zinc-blende GaAs [F-43m], Be on Ga's site, charge -1, atom: As with 1 Be at 2.30 Å and 3 Ga at 2.45 Å, 2.3 Å from the defect by HSE06 ΔSCF on r2SCAN geometries (remark: such values missed their lab check; one k-point can split like atoms by about 0.3 eV) => core-level As 3d binding-energy shift (relative to the perfect crystal) -0.46 eV